DFT results

We ran r²SCAN+rVV10//rev-vdW-DF2 on ZnF2* → ZnF* + F* on W(110) (remark: this method puts whole depositions too far uphill; an adsorbate has partly split) and found that its ΔEr (each adsorbed species calculated separately) is -0.35 eV.
We ran r²SCAN+rVV10 on the reaction Zr-O + H2O → Zr-OH + H-O of one molecule with one Zr-O bond in amorphous ZrO2 (at one 2.02 Å bond picked as typical, with the attacked Zr bonded to 7 O, and the leaving O to 3 Zr at angles of 107° and 145° to the bond, before the molecule comes) (remark: a learned potential made the glass) and found that its Bader effective charge of the Zr being attacked is 2.66 e and its q_Bader(leaving O) is -1.30 e.
When a single-atom Ti adsorbate on free-standing puckered SnS monolayer is calculated with rev-vdW-DF2 (remark: the same atoms are lower as another defect; depends on the cell's size; not checked against measurements), the binding energy of the free neutral atom to the sheet (positive if bound) is 3.15 eV.
When a Ga–N defect pair (Ga_{Zn}–N_{O}) in zincite (OZn) (charge 0, atom: Ga with 1 N at 1.84 Å and 3 O at 1.90 to 1.91 Å, part of the defect) is calculated with r²SCAN, the QTAIM atomic charge of Ga in the ground state is 1.76 e.
When CO2 adsorbed on β-Si3N4(0001) with 6.0 F and 6.0 NH per nm² (coverage 0.67 per nm², intact) is calculated with r²SCAN+rVV10 (remark: not checked against measurements), the binding energy to the surface (negative if bound) is -0.27 eV.
When Al(C2H5)3Cl(ads) → Al(C2H5)2Cl(ads) + C2H5(ads) on mixed-terminated (Al/Ni) NiAl(110) is calculated with harmonic transition-state theory on r²SCAN+rVV10//rev-vdW-DF2 (remark: the same calculation in rev-vdW-DF2 missed its lab check on barriers), the log10 of the forward rate coefficient in s⁻¹ at 200 °C is 8.2, the log10 of the forward rate coefficient in s⁻¹ at 300 °C is 9.1, the log10 of the forward rate coefficient in s⁻¹ at 400 °C is 9.8 and the log10(k_rev/s⁻¹) at 300 °C, per site at unit coverages is 4.3.
We ran r²SCAN-D4//ωB97X-D3(BJ) on non-resonant production of the Pb⁺/O⁻ ion pair by electron impact on gaseous PbO (remark: not checked against measurements) and found that its thermochemical threshold at 0 K is 9.72 eV.
We ran harmonic transition-state theory on rev-vdW-DF2 on the elementary step *SiClF → *SiCl + *F on the Si/Ti-terminated (131) facet of TiSi2 (C54 structure, a < b < c) (remark: this method missed its lab check on barriers) and found that its log10 of the forward rate coefficient in s⁻¹ at 200 °C is 11.2, its log10 of the forward rate coefficient in s⁻¹ at 300 °C is 11.5, its log10 of the forward rate coefficient in s⁻¹ at 400 °C is 11.7 and its log10(k_rev/s⁻¹) at 300 °C, per site at unit coverages is 8.4.
When a Cl atom (in BCl2; bonded to B; one of 2 alike) of reacted BCl3 (split into BCl2 (on Ge) and Cl (on Ge)) on pristine p(2×2)-reconstructed Ge(100) with buckled dimers (coverage = 0.78/nm2) is calculated with PBEsol ΔSCF on r²SCAN+rVV10 geometries (remark: its lab check passed, but had no case like this; other products may be lower; less sure, as electrons probably drifted into a level that the hole pulls down), the Cl 2p3/2 binding energy (referenced to the vacuum level of the adsorbate-free surface, calibrated to one measured line) is 204.68 eV.
We ran a collision-limit estimate on PBE0-D3(BJ) on the gas-phase reaction [InH2Et]2 → 2 InH2Et (remark: not checked against measurements) and found that its log10 of an upper bound on the high-pressure rate constant in s⁻¹ at 200 °C is 7.9, its log10 of an upper bound on the high-pressure rate constant in s⁻¹ at 300 °C is 10.0 and its log10 of an upper bound on the high-pressure rate constant in s⁻¹ at 400 °C is 11.4.
We ran optB88-vdW//rev-vdW-DF2 on an adlayer of MeCp on Ru(0001) (1.59 nm² cell) (remark: not checked against measurements) and found that its E_form per adsorbate (mean, 0.6 nm⁻², reference states CH4(g), H2(g)) is 4.10 eV, its E_form per adsorbate (mean, 1.3 nm⁻², reference states CH4(g), H2(g)) is 4.15 eV, its E_form per adsorbate (mean, 1.9 nm⁻², reference states CH4(g), H2(g)) is 4.23 eV, its E_form per adsorbate (mean, 2.5 nm⁻², reference states CH4(g), H2(g)) is 4.30 eV, its E_form per adsorbate (mean, 3.1 nm⁻², reference states CH4(g), H2(g)) is 4.80 eV and its E_form per adsorbate (mean, 4.4 nm⁻², reference states CH4(g), H2(g)) is 5.51 eV.
We ran r²SCAN on r²SCAN+rVV10 geometries on one Kr atom in amorphous silicon nitride with 20 at.% incorporated H (SiN:H, simulated as Si44N62H26) (lowest-energy interstitial site of one cell, centre 2.19 Å from the nearest pristine host atom, shortest contact with the host Kr···H 2.49 Å) (remark: not checked against measurements; the glass is a bond-switching model) and found that its solution energy (relative to the free gas, negative if bound) is 0.79 eV.
We ran rev-vdW-DF2 on CHCHCHCHCH on Ni(111) (remark: this method missed its lab check) and found that its reaction energy of formation from gaseous CH4 and gaseous H2 is 4.68 eV.
We ran r²SCAN+rVV10 on a bilayer of α-In2Se3-type In2S3 (fourfold side down) on α-In2Se3-type In2S3 (fourfold side up) sliding from AcBbA BcCaB to AcBbA CaAbC stacking (sites lettered from the bottom, anions in capitals) (remark: this method missed its lab check; a layer's own planes slip at some shifts, so it may keep its form only by symmetry) and found that its Frenkel–Kontorova soliton width for a shear wall is 3.68 nm.
When an isolated As⁰–Sn⁰ atom pair (lowest unrestricted SCF solution located) is calculated with scalar-relativistic r²SCAN, the net number of unpaired spins at a separation of 0.8 Å is 1, the net number of unpaired spins at a separation of 0.9 Å is 1, the net number of unpaired spins at a separation of 1 Å is 1, the net number of unpaired spins at a separation of 1.1 Å is 1, the net number of unpaired spins at a separation of 1.2 Å is 1 and the net number of unpaired spins at a separation of 1.3 Å is 1.
We ran rev-vdW-DF2 on MoF4 adsorbed on the (110) facet of Mo3Si with Si as the terminating layer (remark: a bond is so stretched that an adsorbate may be little more than its pieces) and found that its minimum Mo-Mo bond length between adsorbate and surface is 2.31 angstrom, its nearest-neighbour Mo_ads–Si_surf distance is 2.79 angstrom, its nearest-neighbour F_ads–Si_surf distance is 1.68 angstrom and its longest intra-adsorbate Mo-F bond length is 2.23 angstrom.